DFT results

r2SCAN+rVV10 gives C2N4Zr (Pca21) a ΔEf of -0.63 eV/atom.